Simulation summary

Crystal  Case  Theory  Result
gaseous SiF2(NHtBu)  name: (tert-butylamido)difluorosilicon  ωB97M-V//ωB97X-D3(BJ)  Si 3s character of the orbital vacated on vertical ionization 30 %; Si 3p character of the orbital vacated on vertical ionization 28 %; N 2p character of the orbital vacated on vertical ionization 19 %; F 2p character of the orbital vacated on vertical ionization 11 %; weight of the vertical-ionisation hole orbital outside the span of the occupied free-atom shells 6 %; r.m.s. radius of the orbital that loses an electron on vertical ionisation 1.7 Å
gaseous SiF2(OiPr)  name: difluoro(isopropoxo)silicon  ωB97M-V//ωB97X-D3(BJ)  Si 3s character of the orbital vacated on vertical ionization 35 %; Si 3p character of the orbital vacated on vertical ionization 28 %; O 2p character of the orbital vacated on vertical ionization 14 %; F 2p character of the orbital vacated on vertical ionization 13 %; weight of the vertical-ionisation hole orbital outside the span of the occupied free-atom shells 7 %; r.m.s. radius of the orbital that loses an electron on vertical ionisation 1.6 Å
gaseous SiF2(OH)  name: difluoro(hydroxo)silicon  ωB97M-V//ωB97X-D3(BJ)  Si 3s character of the orbital vacated on vertical ionization 37 %; Si 3p character of the orbital vacated on vertical ionization 28 %; F 2p character of the orbital vacated on vertical ionization 14 %; O 2p character of the orbital vacated on vertical ionization 13 %; weight of the vertical-ionisation hole orbital outside the span of the occupied free-atom shells 7 %; r.m.s. radius of the orbital that loses an electron on vertical ionisation 1.5 Å
gaseous SiCl(NHMe)  name: chloro(methylamido)silicon  ωB97M-V//ωB97X-D3(BJ)  Si 3s character of the orbital vacated on vertical ionization 37 %; Si 3p character of the orbital vacated on vertical ionization 30 %; Cl 3p character of the orbital vacated on vertical ionization 20 %; N 2p character of the orbital vacated on vertical ionization 5 %; r.m.s. radius of the orbital that loses an electron on vertical ionisation 1.7 Å
gaseous SiCl2(AsH3)  name: (arsine)dichlorosilicon  ωB97M-V//ωB97X-D3(BJ)  Si 3s character of the orbital vacated on vertical ionization 31 %; Cl 3p character of the orbital vacated on vertical ionization 28 %; Si 3p character of the orbital vacated on vertical ionization 26 %; As 4p character of the orbital vacated on vertical ionization 6 %; r.m.s. radius of the orbital that loses an electron on vertical ionisation 2.0 Å
gaseous SiF(NHMe)  name: fluoro(methylamido)silicon  ωB97M-V//ωB97X-D3(BJ)  Si 3s character of the orbital vacated on vertical ionization 44 %; Si 3p character of the orbital vacated on vertical ionization 31 %; F 2p character of the orbital vacated on vertical ionization 8 %; N 2p character of the orbital vacated on vertical ionization 7 %; r.m.s. radius of the orbital that loses an electron on vertical ionisation 1.6 Å
gaseous SiCl(OH)  name: chloro(hydroxo)silicon  ωB97M-V//ωB97X-D3(BJ)  Si 3s character of the orbital vacated on vertical ionization 40 %; Si 3p character of the orbital vacated on vertical ionization 26 %; Cl 3p character of the orbital vacated on vertical ionization 24 %; r.m.s. radius of the orbital that loses an electron on vertical ionisation 1.7 Å
gaseous SiCl2(OH2)  name: aquadichlorosilicon  ωB97M-V//ωB97X-D3(BJ)  Si 3s character of the orbital vacated on vertical ionization 35 %; Cl 3p character of the orbital vacated on vertical ionization 33 %; Si 3p character of the orbital vacated on vertical ionization 26 %; r.m.s. radius of the orbital that loses an electron on vertical ionisation 1.9 Å
gaseous SiF2(OMe)  name: difluoro(methoxo)silicon  ωB97M-V//ωB97X-D3(BJ)  Si 3s character of the orbital vacated on vertical ionization 35 %; Si 3p character of the orbital vacated on vertical ionization 28 %; O 2p character of the orbital vacated on vertical ionization 14 %; F 2p character of the orbital vacated on vertical ionization 13 %; weight of the vertical-ionisation hole orbital outside the span of the occupied free-atom shells 7 %; r.m.s. radius of the orbital that loses an electron on vertical ionisation 1.5 Å
gaseous Si(OEt)2  name: diethoxosilicon  ωB97M-V//ωB97X-D3(BJ)  Si 3s character of the orbital vacated on vertical ionization 39 %; Si 3p character of the orbital vacated on vertical ionization 28 %; O 2p character of the orbital vacated on vertical ionization 23 %; C 2p character of the orbital vacated on vertical ionization 4 %; r.m.s. radius of the orbital that loses an electron on vertical ionisation 1.7 Å
gaseous SiF2(OtBu)  name: (tert-butoxo)difluorosilicon  ωB97M-V//ωB97X-D3(BJ)  Si 3s character of the orbital vacated on vertical ionization 34 %; Si 3p character of the orbital vacated on vertical ionization 28 %; O 2p character of the orbital vacated on vertical ionization 14 %; F 2p character of the orbital vacated on vertical ionization 13 %; weight of the vertical-ionisation hole orbital outside the span of the occupied free-atom shells 7 %; r.m.s. radius of the orbital that loses an electron on vertical ionisation 1.6 Å